interstitial O near the HfSiO₄/Si(001) interface, 0.8 Å into the amorphous HfSiO4 from interface 2, the lower (001) face of Si against HfSiO4, bonded to 2 Hf at charge 0, bonded to 1 Hf + 1 Si at charge -2 by r2SCAN (remark: one site in one model; includes a wider rearrangement of the stack; the defect moves or rebonds away from this site; its depth differs with its charge; the same calculation in HSE06 missed its lab check) -> thermodynamic transition level ε(0/-2) relative to the Si valence band maximum 0.20 eV
N vacancy with 2 H atoms added near the interface between Si₂N₂O and Si(001), depth in Si = 0.2 Å, relative to interface 1 by TASK (remark: one site in one model; the same calculation in HSE06 missed its lab check) -> thermodynamic transition level ε(0/-1) relative to the Si valence band maximum 0.73 eV